When Ni5Pt6In (P2/m, #10) is calculated with DFT (r2SCAN), the volume is 14 Å³ per atom.

We ran DFT (r2SCAN) on Sc5O6 (C2/m, #12) and found that its volume is 12 Å³ per atom.